formula  symmetry  functional  electronic band gap at the HSE06 level [eV]
KMnO2  C2/m  hybrid DFT (HSE06)  3.89
Y4Ag4O9  R3m  hybrid DFT (HSE06)  0.71